Calculated properties

We ran r2SCAN+rVV10 on triclinic Hg5O2F5 (#2) and found that its ρ_calc is 10.04 g/cm3, its E_compound − E_competing phases is 67 meV/atom and its cohesive energy (E_coh) is 2.32 eV atom⁻¹.

When triclinic TiSbO4 (#2) is calculated with r2SCAN meta-GGA, the ρ_calc is 5.55 g/cm3, the E_compound − E_competing phases is 63 meV/atom and the cohesive energy (E_coh) is 5.45 eV atom⁻¹.

We ran r2SCAN meta-GGA on orthorhombic Sc3IrB7 (#63) and found that its ρ_calc is 5.97 g/cm3, its E_compound − E_competing phases is 51 meV/atom, its cohesive energy (E_coh) is 6.49 eV atom⁻¹ and its N(EF) is 0.22 per eV per atom.

When Sr4Se3S (R-3m) is calculated with r2SCAN meta-GGA, the ρ_calc is 4.28 g/cm3, the E_compound − E_competing phases is 4 meV/atom and the cohesive energy (E_coh) is 4.61 eV atom⁻¹.

We ran r2SCAN+rVV10 on trigonal La3TeS2 (#164) and found that its ρ_calc is 6.04 g/cm3, its E_compound − E_competing phases is 18 meV/atom, its cohesive energy (E_coh) is 5.80 eV atom⁻¹ and its N(EF) is 0.54 per eV per atom.

We ran r2SCAN+rVV10 on La3SbN2 (Pmmn) and found that its ρ_calc is 6.47 g/cm3, its E_compound − E_competing phases is 18 meV/atom and its cohesive energy (E_coh) is 5.76 eV atom⁻¹.

Experimentally, Ba2ScSbO6 (tetragonal) has a density of 6.54 g/cm³. We ran r2SCAN meta-GGA on Ba2ScSbO6 (Fm-3m) and found that its ρ_calc is 6.42 g/cm3, its E_compound − E_competing phases is -126 meV/atom and its cohesive energy (E_coh) is 5.72 eV atom⁻¹.

We ran r2SCAN meta-GGA on tetragonal YPd4AuAl2 (#139) and found that its ρ_calc is 9.89 g/cm3, its E_compound − E_competing phases is 0 meV/atom, its cohesive energy (E_coh) is 4.81 eV atom⁻¹ and its N(EF) is 0.21 per eV per atom.

When hexagonal HfRuGa (#189) is calculated with r2SCAN meta-GGA, the ρ_calc is 12.02 g/cm3, the E_compound − E_competing phases is -26 meV/atom, the cohesive energy (E_coh) is 5.86 eV atom⁻¹ and the N(EF) is 0.27 per eV per atom.

When monoclinic CsNbSBr4 (#5) is calculated with r2SCAN meta-GGA, the ρ_calc is 3.95 g/cm3, the E_compound − E_competing phases is 15 meV/atom and the cohesive energy (E_coh) is 3.56 eV atom⁻¹.

When orthorhombic ZnHfN2 (#33) is calculated with r2SCAN meta-GGA, the ρ_calc is 8.44 g/cm3, the E_compound − E_competing phases is 56 meV/atom and the cohesive energy (E_coh) is 5.47 eV atom⁻¹.

When tetragonal ZnGaSnSb3 (#122) is calculated with r2SCAN+rVV10, the ρ_calc is 5.68 g/cm3, the E_compound − E_competing phases is 3 meV/atom and the cohesive energy (E_coh) is 2.88 eV atom⁻¹.

We ran r2SCAN meta-GGA on tetragonal PaHfCo2 (#139) and found that its ρ_calc is 12.57 g/cm3, its E_compound − E_competing phases is 232 meV/atom, its cohesive energy (E_coh) is 5.62 eV atom⁻¹ and its N(EF) is 0.85 per eV per atom.

We ran r2SCAN meta-GGA on orthorhombic ordered ZrGe1.5Si0.5 (#51) and found that its ρ_calc is 6.63 g/cm3, its E_compound − E_competing phases is 17 meV/atom, its cohesive energy (E_coh) is 5.24 eV atom⁻¹ and its N(EF) is 0.24 per eV per atom.

Experiment gives ThGe2 (orthorhombic) a density of 8.64 g/cm³. We ran r2SCAN meta-GGA on orthorhombic ThGe2 (#65) and found that its ρ_calc is 8.88 g/cm3, its E_compound − E_competing phases is -50 meV/atom, its cohesive energy (E_coh) is 5.24 eV atom⁻¹ and its N(EF) is 0.32 per eV per atom.

We ran r2SCAN+rVV10 on RbZnSn3 (Cmcm) and found that its ρ_calc is 5.89 g/cm3, its E_compound − E_competing phases is 33 meV/atom, its cohesive energy (E_coh) is 2.72 eV atom⁻¹ and its N(EF) is 0.26 per eV per atom.